formula; symmetry; theory; optical absorption per unit volume of a small spherical particle in water between 400 and 700 nm [μm²/μm³]; optical absorption per unit volume of a small spherical particle in water between 700 and 1350 nm [μm²/μm³]
In8Sn2Bi; C2/m; r2SCAN meta-GGA; 5.9; 1.3
Ti6C5; C2/m; r2SCAN meta-GGA; 12; 5.7
Nb₃WMo; C2/m; r2SCAN meta-GGA; 11; 3.9
PdCu₄Au; P2₁/m; r2SCAN meta-GGA; 24; 3.5
Yb₂BeSi₃; Fmmm; r2SCAN meta-GGA; 15; 8.4
Ta₃Al; Cmcm; r2SCAN meta-GGA; 12; 3.7
ScZnAl2; Ama2; r2SCAN meta-GGA; 13; 4.5
DyAgPb; P6₃mc; r2SCAN meta-GGA; 12; 2.8
BaSrPdSi₃; Fmmm; r2SCAN meta-GGA; 15; 8.2
NbNi6In; P4/mmm; r2SCAN meta-GGA; 12; 2.3
CaLa₃Rh₂Si₆; P6/mmm; r2SCAN meta-GGA; 14; 6.0
SrCu₈As₄; I4/m; r2SCAN meta-GGA; 14; 7.7